Simulation summary

A neutral Te vacancy defect (v_Te) (site 2 of 4) in hexagonal ordered W0.25Mo0.75Te2 (space group P-6m2, hexagonal) (vs. pure elements, 36 atoms/cell) was studied in PET-OMat-S (machine-learned potential) (remark: doubtful: it includes the strain energy of another functional's geometry), where its E_form equals 2.06 eV. Within revPBE, orthorhombic PdNiSi2 (space group Pmn2_1, orthorhombic) (remark: doubtful) is found to have a density of states N(E) averaged over approximately EF ± 0.2 eV of 0.248 states/eV per atom. A Bi substitutional on Fe (Bi_Fe) in hercynite (iron aluminate) (on 1 of 4 sublattice sites) was studied in GGA-PBEsol, where its lattice parameter a equals 8.267 Å, its ⟨d⟩ from the doped site to its 4 NNs equals 2.149 Å and its change in cell volume per atom equals 5.383 %. A Sb substitutional on Co (Sb_Co) in tetragonal cobalt rhodite (CoRh2O4) (space group I4_1/amd, tetragonal) (on 1 of 4 sublattice sites) was studied in PBEsol+U (remark: doubtful: the moment doesn't fit the electron count, so bands are partly filled on this k-mesh), where its calculated energy of the lowest unoccupied state relative to the highest occupied state equals 0.000 eV. Within GGA-PBE, the (11-20) surface of ZrRuN2 (space group R-3m) (5.0 Å film) is found to have a surface energy σ of 2.82 J m⁻². The (110) surface of B2 NiAl (space group Pm-3m) (16.2 Å film) was studied in GGA-PBEsol, where its density of states N(E) averaged over approximately EF ± 0.2 eV equals 0.482 states/eV per atom. Within GGA-PBEsol, the (10-10) surface plane of hexagonal AlVC2 (space group P6_3mc, hexagonal) (film thickness 8.5 Å) is found to have an IP of 5.20 eV. The (11-20) surface of Ti2C (space group R-3m) (4.6 Å film) was studied in PET-MAD-S 1.6 (machine-learned potential), where its surface energy σ equals 3.17 J m⁻². Within GFN1-xTB (tight binding), a neutral H interstitial (H_i) in trigonal ordered Sn0.0625Ge0.8125Si0.125 (space group P3m1, trigonal) (64-atom host supercell) is found to have a calculated energy of the lowest unoccupied state relative to the highest occupied state of 0.000 eV. Within LDA, the (100) surface plane of orthorhombic LiP5 (space group Pna2_1, orthorhombic) (film thickness 10.5 Å) is found to have an electron affinity (EA) of 4.16 eV. orthorhombic ordered In0.75Al0.25Te0.875S0.125 (space group Amm2, orthorhombic) was studied in MACE-MPA-0 (machine-learned potential), where its volume per atom equals 32.1 Å3/atom. Within r2SCAN+D4, a Sr substitutional on K (Sr_K) in tetragonal ordered K0.4Na0.6Br (space group I4/mmm, tetragonal) (on 1 of 10 sublattice sites) (remark: doubtful: it includes the strain energy of another functional's geometry) is found to have a ΔE_sub of 1.01 eV. The (11-20) surface plane of rhombohedral HfZrCN (space group R3m, rhombohedral) (film thickness 6.5 Å) was studied in GGA-PBEsol, where its surface energy σ equals 3.35 J m⁻². Within r²SCAN, tetragonal niobium phosphide (NbP) (space group I4_1md, tetragonal) is found to have a volume per atom of 15.9 Å3/atom. A sheet of CoNiAsI (space group P3m1) (4 layers) was studied in rev-vdW-DF2, where its average nearest-neighbour interatomic distance equals 2.334 Å, its height difference Δz between the highest and lowest atoms equals 23.16 Å and its mean layer spacing equals 6.573 Å. An As substitutional on C (As_C) (site 2 of 6) in trigonal NbSiC2 (space group P3m1, trigonal) (on 1 of 18 sublattice sites) was studied in GGA-PBEsol, where its lattice parameter a equals 3.204 Å, its c lattice constant equals 16.83 Å, its ⟨d⟩ from the doped site to its 4 NNs equals 2.457 Å and its change in cell volume per atom equals 2.659 %. Within r²SCAN, a neutral O interstitial (O_i) in orthorhombic hafnium silicate (HfSiO4) (space group Pmn2_1, orthorhombic) (vs. pure elements, 48 atoms/cell) is found to have an E_form of 2.06 eV. The (010) surface of CaC2-II (space group C2/c) (8.2 Å film) was studied in GLLB-SC, where its calculated band gap Eg equals 4.48 eV. Hf2CSn MAX phase was studied in r2SCAN+rVV10, where its density of states N(E) averaged over approximately EF ± 0.4 eV equals 0.324 states/eV per atom. A Zr substitutional on Sc (Zr_Sc) in orthorhombic Sc2InN3 (space group Immm, orthorhombic) (25% Zr doping) was studied in GGA-PBE, where its calculated widest band gap in the vicinity of the Fermi level equals 1.026 eV and its calculated energy of the lowest unoccupied state relative to the highest occupied state equals 0.000 eV. The (11-20) surface plane of rhombohedral ordered Mg0.5Cd0.25Zn0.25O (space group R3m, rhombohedral) (film thickness 6.2 Å) was studied in HSE, where its calculated band gap Eg equals 2.50 eV. The (010) surface of HfTiSi2 (space group P21/m) (5.6 Å film) was studied in GGA-PBEsol (remark: doubtful: it includes the strain energy of another functional's geometry), where its surface energy σ equals 2.09 J m⁻². When Mg2Cu (Fddd) is measured, the band gap is 0 eV (metallic, no gap). Within r²SCAN, orthorhombic Mg2Cu (space group Fddd, orthorhombic) is found to have a calculated band gap Eg of 0.00 eV. Experiment gives Bi (R-3m) a work function of 4.32 eV (photoelectric). Within revPBE, the (0001) surface plane of alpha-bismuth (film thickness 11.6 Å) is found to have a work function of 4.12 eV.